Simulation summary

crystal; space group; case; method; remark; formation energy [eV]
Eu3GaO6; Cmc21, #36; neutral O-site vacancy (V_O) (site 4 of 4), vs. pure elements, 40 atoms/cell; DFT (PBEsol); -; 2.3
MgMo4Ir5; P4/mmm, #123; neutral Mg-site vacancy (V_Mg), vs. pure elements, 40 atoms/cell; PET-OMat-S (machine-learned potential); -; 2.4
HgO; C2/c, #15; neutral H interstitial defect (H_i), Hg-rich limit, 36-atom supercell; DFT-LDA; doubtful: it includes the strain energy of another functional's geometry; -0.6
Ru2BiO6; P-31m, #162; neutral native Bi interstitial (Bi_i), vs. pure elements, 27 atoms/cell; AM05; doubtful: it includes the strain energy of another functional's geometry; 2.3
Fe3Pd13; Amm2, #38; neutral Pd-site vacancy (V_Pd) (site 4 of 7), Pd-rich limit, 32-atom supercell; SevenNet-0 (machine-learned potential); -; 0.7
PtPdAuBi; F-43m; neutral Au vacancy, 32-atom cell, from the pure elements; HSE06 hybrid DFT; doubtful: it includes the strain energy of another functional's geometry; 0.5
ordered Ta0.125Nb0.875As0.375P0.625; C2, #5; neutral Nb on the As site (Nb_As) (next to 6 Nb), vs. pure elements, 32 atoms/cell; HSE06 hybrid DFT; doubtful: it includes the strain energy of another functional's geometry; 4.6
In8P3As2Sb3; Cm; neutral Sb vacancy (site 3 of 3), 48-atom cell, from the pure elements; AM05; doubtful: it includes the strain energy of another functional's geometry; 1.5
BaHSI; P63mc; neutral O interstitial, 32-atom cell, from the pure elements; HSE06 hybrid DFT; -; -0.9
BaAuIn3; I4mm, #107; neutral Ba on the In site (Ba_In) (4-fold site), vs. pure elements, 25 atoms/cell; r2SCAN meta-GGA; -; 0.6
La4PdSn3; Pmm2; neutral Sn-on-La antisite (next to 2 La, 2 Pd and 5 Sn), 32-atom cell, from the pure elements; HSE06 hybrid DFT; doubtful: it includes the strain energy of another functional's geometry; 2.2
Sc6Ag5Cu; Immm, #71; neutral Ag-site vacancy (V_Ag) (next to 6 Ag and 8 Sc), vs. pure elements, 24 atoms/cell; GAM; doubtful: it includes the strain energy of another functional's geometry; 1.6
SrPd2In; P63/mmc, #194; neutral Sr-site vacancy (V_Sr), vs. pure elements, 32 atoms/cell; AM05; doubtful: it includes the strain energy of another functional's geometry; 3.8
ordered Zr0.5Ti1.5C; P-3m1, #164; neutral Zr-site vacancy (V_Zr), vs. pure elements, 36 atoms/cell; r²SCAN+D3(BJ)-ATM; -; 5.0
V3W3N4; P4mm; neutral V vacancy (site 2 of 3), 40-atom cell, from the pure elements; r²SCAN-L; doubtful: it includes the strain energy of another functional's geometry; 2.1
ordered Ga0.75Al0.25As; R3m, #160; neutral Ga-site vacancy (V_Ga) (site 6 of 6), vs. pure elements, 48 atoms/cell; DFT (PBEsol); doubtful; 3.3
Ni2CuAl3; P21/m, #11; neutral O interstitial defect (O_i), vs. pure elements, 24 atoms/cell; r²SCAN+rVV10; -; -0.9
ordered Cd0.5Zn0.5Se0.5Te0.5; I212121, #24; neutral Zn-site vacancy (V_Zn), vs. pure elements, 32 atoms/cell; HSE06 hybrid DFT; doubtful: it includes the strain energy of another functional's geometry; 3.6
Mg2Nb2O7; P-1, #2; neutral native Nb interstitial (Nb_i), vs. pure elements, 44 atoms/cell; HSE06 hybrid DFT; -; 2.3
Sr3Pd; Cmcm, #63; neutral Pd-site vacancy (V_Pd), Pd-rich limit, 24-atom supercell; SevenNet-0 (machine-learned potential); -; 1.5
WMo3Se6Te2; P-6m2; neutral W-on-Mo antisite (site 1 of 2), 36-atom cell, from the pure elements; rev-vdW-DF2; doubtful: it includes the strain energy of another functional's geometry; 0.4
Ti2Al5; I4/mmm, #139; neutral Ti-site vacancy (V_Ti), Ti-rich limit, 35-atom supercell; PET-OMAD-S (machine-learned potential); -; 2.0
ordered TaW0.25Mo0.75; Pmmm, #47; neutral Mo-site vacancy (V_Mo) (site 2 of 2), vs. pure elements, 32 atoms/cell; PET-MAD-S 1.6 (machine-learned potential); -; 2.9
La6SnO12; R-3, #148; neutral native O interstitial (O_i), vs. pure elements, 38 atoms/cell; DFT (PBEsol); -; 0.1